DFT results

## high-pressure delta-V2O5
DFT (r2SCAN) results
position of the strongest Raman peak: 897 cm^-1
percentage contribution of the strongest mode to the total integrated Raman intensity: 26
scattering efficiency of the strongest Raman line: 6800 ×10⁻⁹ per cm per sr
differential Raman cross section per unit volume summed over all lines: 27000 ×10⁻⁹ per cm per sr
mean optical dielectric constant: 7.94
expt.: V2O5 (Pmmn): electronic permittivity 4

## MgGaAlTe2Se2 (space group P1)
r2SCAN+rVV10 and r2SCAN results
position of the strongest Raman peak: 116 cm^-1
percentage contribution of the strongest mode to the total integrated Raman intensity: 36
scattering efficiency of the strongest Raman line: 2300 ×10⁻⁹ per cm per sr
differential Raman cross section per unit volume summed over all lines: 6600 ×10⁻⁹ per cm per sr
mean optical dielectric constant: 6.33

## Sc2(CN2)3 (space group R-3c)
DFT (r2SCAN) results
position of the strongest Raman peak: 309 cm^-1
percentage contribution of the strongest mode to the total integrated Raman intensity: 28
scattering efficiency of the strongest Raman line: 540 ×10⁻⁹ per cm per sr
differential Raman cross section per unit volume summed over all lines: 1900 ×10⁻⁹ per cm per sr
mean optical dielectric constant: 4.32

## ZnGeTeO6 (space group P312)
DFT (r2SCAN) results
position of the strongest Raman peak: 710 cm^-1
percentage contribution of the strongest mode to the total integrated Raman intensity: 83
scattering efficiency of the strongest Raman line: 530 ×10⁻⁹ per cm per sr
differential Raman cross section per unit volume summed over all lines: 630 ×10⁻⁹ per cm per sr
mean optical dielectric constant: 3.90

## Sr2Mg(BO3)2 (space group C2/m)
DFT (r2SCAN) results
position of the strongest Raman peak: 951 cm^-1
percentage contribution of the strongest mode to the total integrated Raman intensity: 27
scattering efficiency of the strongest Raman line: 21 ×10⁻⁹ per cm per sr
differential Raman cross section per unit volume summed over all lines: 79 ×10⁻⁹ per cm per sr
mean optical dielectric constant: 3.02

## SrAg2F8 (space group I422)
DFT (r2SCAN) results
position of the strongest Raman peak: 529 cm^-1
percentage contribution of the strongest mode to the total integrated Raman intensity: 46
scattering efficiency of the strongest Raman line: 330 ×10⁻⁹ per cm per sr
differential Raman cross section per unit volume summed over all lines: 730 ×10⁻⁹ per cm per sr
mean optical dielectric constant: 2.54

## In4P6N12S (space group Cm)
DFT (r2SCAN) results
position of the strongest Raman peak: 95 cm^-1
percentage contribution of the strongest mode to the total integrated Raman intensity: 23
scattering efficiency of the strongest Raman line: 1600 ×10⁻⁹ per cm per sr
differential Raman cross section per unit volume summed over all lines: 7100 ×10⁻⁹ per cm per sr
mean optical dielectric constant: 5.52

## Ba2Ca2SbAsO (space group I4mm)
r2SCAN+rVV10 and r2SCAN results
position of the strongest Raman peak: 116 cm^-1
percentage contribution of the strongest mode to the total integrated Raman intensity: 51
scattering efficiency of the strongest Raman line: 1300 ×10⁻⁹ per cm per sr
differential Raman cross section per unit volume summed over all lines: 2600 ×10⁻⁹ per cm per sr
mean optical dielectric constant: 7.78